DFT-PBEsol predicts that B7Mg2Ni20 (Fm-3m) has a formation energy per atom of -0.28 eV atom⁻¹.
DFT-PBE gives IrK2MnO6 (Fm-3m) a ρ_calc of 6.01 g/cm^3, an atomization energy per atom of 4.36 eV atom⁻¹ and an electronic DOS g(EF) of 0.39 per eV per atom.
DFT-PBE predicts that YbO (Fm-3m) has a formation energy per atom of -2.82 eV atom⁻¹.
DFT (r2SCAN) predicts that CuF4K2 (Cmce) (remark: the magnetic order is undecided) has a net magnetization of 0.14 Bohr magnetons per atom.
r²SCAN+rVV10 gives AuBi2I3O2 (P4/nmm) a formation energy per atom of -0.79 eV atom⁻¹.
DFT (r2SCAN) gives BeFe3NiSi3 (R3) (non-spin-polarized) a ρ_calc of 6.39 g/cm^3, an atomization energy per atom of 4.78 eV atom⁻¹ and an electronic DOS g(EF) of 0.304 per eV per atom.
r²SCAN+rVV10 gives KMgScSe3 (R3m) a volume per atom of 25.9 Å³/atom.
DFT (r2SCAN) predicts that GdAgAl (P-62m) has a ρ_calc of 7.48 g/cm^3, an energy relative to competing phases of 20 meV/atom, an atomization energy per atom of 3.90 eV atom⁻¹ and an electronic DOS g(EF) of 0.49 per eV per atom.
DFT (r2SCAN) gives CuLiO2 (P4_2/mmc) a net magnetization of 0.00 Bohr magnetons per atom.
hybrid DFT (HSE06) gives Nb2O5 (C2/m) a calculated energy gap of 4.08 eV. In experiments on Nb2O5 (amorphous), the band gap is 3.4 eV.
DFT (r2SCAN) predicts that Zr2MoB2 (P4/mbm) has a formation energy per atom of -0.61 eV atom⁻¹.
DFT-PBE gives GaMgY (Pnma) a net magnetization of 0.00 Bohr magnetons per atom.
DFT-PBE predicts that Ca2Cs3H6 (I4/mmm) has a ρ_calc of 2.95 g/cm^3, an energy relative to competing phases of 89 meV/atom, an atomization energy per atom of 2.06 eV atom⁻¹ and an electronic DOS g(EF) of 0.23 per eV per atom.
DFT (r2SCAN) gives Al4Ba3 (Immm) a net magnetization of 0.10 Bohr magnetons per atom.
DFT (r2SCAN) predicts that CrN4NbSc2 (P6_3/mmc) has a net magnetization of 0.00 Bohr magnetons per atom.
DFT-PBE gives CuO (I4/mmm) (non-spin-polarized) a formation energy per atom of -0.41 eV atom⁻¹. As measured, CuO (monoclinic, C2/c) has a formation enthalpy of -157.3 kJ/mol.